Ba4MnSb4 (P4_2/nmc) by r2SCAN+rVV10 → closest Mn–Sb contact distance 2.67 angstrom, closest Ba–Mn contact distance 3.49 angstrom
C7H6AgN5 (P2_1/c) by r2SCAN+rVV10 → elastic stiffness C11 54.1 GPa, elastic stiffness C12 10.9 GPa, elastic stiffness C13 19.2 GPa, elastic stiffness C22 22.2 GPa, elastic stiffness C23 11.1 GPa, elastic stiffness C33 102 GPa